Simulation summary

Within HSE06 on r2SCAN geometries, an O atom (bonded to 1 In, 1 Ga and 1 Zn at 1.82 to 2.28 Å) in melt-quenched amorphous InGaZnO4 (quench rate 3 K/ps) (quenched structure 8, no defects) (remark: such values missed their lab check; a learned potential made the glass; the sign means little, as η is near 1) is found to have a ¹⁷O QCC (C_Q) of 3.76 MHz.